DFT results

We ran DFT (r2SCAN) on Ca₄IrSn₈ [Pmm2, No. 25] and found that its spectral width of the hyperbolic regime is 0.00 eV and its mean imaginary part of the interband dielectric function from 800 to 2500 nm is 54. We ran DFT (r2SCAN) on Mg₂Zn₂In [Cmmm, No. 65] and found that its spectral width of the hyperbolic regime is 0.00 eV and its mean imaginary part of the interband dielectric function from 800 to 2500 nm is 40. We ran r2SCAN+rVV10 on C₂₀H₂₀AsF₆O₄S₁₂ [P-1, No. 2] and found that its spectral width of the hyperbolic regime is 0.27 eV and its mean imaginary part of the interband dielectric function from 800 to 2500 nm is 0.13. We ran DFT (r2SCAN) on Ta₁₄NbRu [Cmmm, No. 65] and found that its spectral width of the hyperbolic regime is 0.00 eV and its mean imaginary part of the interband dielectric function from 800 to 2500 nm is 33.